First-principles data

[r2SCAN meta-GGA] Sc4PS4 (I4/m): ρ_calc = 3.149 g/cm^3, mean NN distance = 2.556 Å, unit-cell parameter a = 8.274 Å, c-axis lattice parameter = 5.223 Å, ⟨dNN⟩ (P site, 4-fold coordination) = 2.534 Å
[GW (G0W0@r2SCAN)] CdSnSeO6 (P312, trigonal): calculated smallest direct gap = 3.608 eV